DFT results

r2SCAN+rVV10 gives La3YO6 (Cm) a ΔE$_{mix}$ vs. C2/m Y$_2$O$_3$ and C2/m La$_2$O$_3$ of 19.91 meV atom⁻¹.